Relaxed structures from a DFT study of the aqueous cleavage of the Sn-O bond of Sn(CH3)(OH)2-OSn(OH)2CH3 (a cluster model of a tin-oxo resist) by H2SO4; 3 further explicit waters, its parts already together

They can include metastable forms and fragments. Learned potentials proposed many of the starting structures.

An intermediate (2 C, 18 H, 12 O, 1 S and 2 Sn atoms, singlet), relaxed in B3LYP-D4 in a continuum of water:
35
pbc="F F F"
C -3.326 0.882 -0.287
Sn -1.328 1.242 0.347
O 0.274 1.629 1.529
O -0.476 2.595 -0.962
O -0.326 -0.314 -0.719
Sn 1.69 -0.757 -1.204
C 3.799 -0.978 -1.406
O 1.96 -0.284 1.026
O 1.055 -1.213 -3.084
O 0.277 -2.347 1.766
S 0.162 -3.176 0.529
O 0.326 -4.595 0.811
O -1.109 -2.868 -0.157
O 1.306 -2.743 -0.396
O -1.61 -0.408 2.033
O -2.233 3.006 1.662
O 1.724 1.44 -1.575
H -3.613 1.7 -0.961
H -3.335 -0.081 -0.813
H -3.975 0.854 0.597
H 0.046 1.543 2.468
H -1.021 2.721 -1.756
H 4.105 -1.871 -0.845
H 4.281 -0.081 -0.995
H 4.035 -1.09 -2.473
H 1.392 0.516 1.27
H -1.672 3.301 2.4
H 0.09 -1.153 -3.16
H -0.82 -1.166 -0.637
H -2.473 -0.851 2.001
H -0.932 -1.135 1.966
H -3.108 2.832 2.048
H 0.864 1.966 -1.366
H 1.51 -1.027 1.493
H 2.46 1.909 -1.149

The reactants' complex (2 C, 18 H, 12 O, 1 S and 2 Sn atoms, singlet), relaxed in B3LYP-D4 in a continuum of water:
35
pbc="F F F"
C -3.13 2.467 1.27
Sn -1.399 1.292 0.95
O -0.013 0.739 2.299
O -0.065 3.077 0.604
O -0.794 0.595 -0.795
Sn 1.057 0.182 -1.413
C 2.722 -0.605 -2.477
O 1.82 -0.224 0.622
O 0.016 0.619 -3.459
O -0.113 -1.912 3.133
S 0.155 -2.901 2.061
O 0.021 -4.277 2.551
O -0.847 -2.657 0.947
O 1.517 -2.681 1.489
O -2.457 -0.665 1.347
O 0.147 -1.969 -1.401
O 1.532 2.194 -1.17
H -3.316 3.036 0.35
H -3.968 1.798 1.502
H -2.918 3.143 2.109
H -0.173 -0.159 2.68
H 0.666 2.816 -0.074
H 3.342 -1.163 -1.762
H 3.281 0.24 -2.901
H 2.351 -1.266 -3.271
H 1.267 0.245 1.316
H -0.952 0.67 -3.374
H -0.232 -2.246 -0.512
H 0.191 -0.021 -4.169
H -1.869 -1.476 1.19
H -3.261 -0.793 0.817
H 0.78 -2.664 -1.644
H 0.385 3.407 1.399
H 1.768 -1.194 0.898
H 2.487 2.353 -1.112

A reactant or product on its own (1 C, 6 H, 6 O, 1 S and 1 Sn atoms, singlet), relaxed in B3LYP-D4 in a continuum of water:
15
pbc="F F F"
C -1.369 0.012 -2.072
Sn -0.328 0.815 -0.413
O -0.676 2.507 0.541
O 1.675 0.794 -0.235
O -0.511 -0.456 1.267
S 0.515 -1.485 1.743
O 0.165 -1.942 3.058
O 0.715 -2.486 0.723
O 1.844 -0.655 1.906
H -0.904 -0.958 -2.288
H -1.252 0.722 -2.901
H -2.417 -0.091 -1.763
H -1.578 2.838 0.392
H 2.135 0.471 -1.028
H 1.988 -0.086 1.071
